First-principles data

formula & system & method & remark & result \\
\hline
near-interface N vacancy in Al2O3/Al0.25Ga0.75N(0001) & 0.9 Å inside Al0.25Ga0.75N from its N-polar (000-1) interface with Al2O3 (interface 2), bonded to 1 Al and 3 Ga & HISS & one site in one model; the defect moves or rebonds away from this site; includes a wider rearrangement of the stack; not converged with the cell's size; the same calculation in HSE06 missed its lab check & E(+3/+1) − EV, with EV of Al0.25Ga0.75N 1.75 eV \\
Al vacancy near the interface of SiO2 on the polar faces of Al0.25Ga0.75N & site 5.9 Å inside Al0.25Ga0.75N from interface 1, where the metal face (0001) of Al0.25Ga0.75N meets SiO2, with 4 N nearest neighbours & TASK & one site in one model; a metastable level in HSE06; the defect moves or rebonds away from this site; not converged with the cell's size; an unsure charge correction; the same calculation in HSE06 missed its lab check & E(+3/+2) − EV, with EV of Al0.25Ga0.75N 0.59 eV \\